Simulation summary

SrMgZnN2 (No. 164) was studied in r2SCAN meta-GGA, where its shear modulus equals 82 GPa and its Young's modulus equals 197 GPa. Within r2SCAN meta-GGA, SrNi2Ge (No. 166) is found to have a calculated energy band gap of 0.0 eV. Within r2SCAN meta-GGA, Sr8Ni7H24 (No. 139) is found to have a crystal density of 4.73 g/cm3, an energy above the lowest-energy combination of other phases of 7 meV/atom, a cohesive energy of 3.13 eV/atom and a total DOS at the Fermi energy of 0.16 per eV per atom. Within r2SCAN+U, VF2 (Pmn21) (remark: the magnetic order is undecided) is found to have a largest local moment of 2.28 μB, a μ0M of 0.00 T and a magnetic energy difference ΔE = E_other − EFM (lowest-energy other order) of -5 meV per magnetic atom. Ti6Si2B (No. 189) (spin-orbit: if heavy) was studied in r2SCAN with the coupling to phonons, where its Sommerfeld coefficient γ (r2SCAN, SOC-corrected where applicable) equals 12.41 mJ/(mol K²). The (201) face of Ti4C2N (No. 65) was studied in r2SCAN meta-GGA, where its vacuum work function equals 3.8 eV. Sr3SnSe2S2 (P4mm) was studied in r2SCAN+rVV10, where its net magnetization equals 0.0 μB/atom. Within Boltzmann equation in PET-MAD, on a structure that the potential relaxed and DFT didn't, K6ZnGa4Ge17Si12 (No. 216) (temperature: 300) is found to have a Tr(κL)/3 at 300 K (BTE, ML interatomic potential) of 0.76 W/m·K, a largest principal value of the lattice thermal conductivity tensor at 300 K (machine learning interatomic potential, phonon BTE) of 0.76 W/m·K, a lattice thermal conductivity along the least conductive direction at 300 K (BTE, machine-learned potential) of 0.76 W/m·K, a lattice thermal conductivity anisotropy ratio κ_max/κ_min at 300 K (BTE, machine-learned potential) of 1.00, a mean phonon thermal conductivity κph at 300 K for isotopically pure material (Boltzmann transport, machine-learned force field) of 0.79 W/m·K and a phonon ⟨Γ/ω⟩ at 300 K (MLIP, BTE) of 2.01 %. Ni2In2O7 (Fd-3m) was studied in r2SCAN+U, where its formation enthalpy equals -1.3 eV/atom. Within Meep, on r2SCAN, Pr4W8Si8C3 (No. 123) is found to have a WGP extinction ratio at λ = 365 nm of 37.8 dB and an optical transmittance of the wire grid at a wavelength of 365 nm of 63 %. Mg2Hf2Te4IBr3 (P3m1) was studied in r2SCAN+rVV10, where its bulk modulus B equals 23 GPa. The (101) surface of ZnAs (Pbca) was studied in r2SCAN meta-GGA, where its E_surf equals 0.6 J m⁻².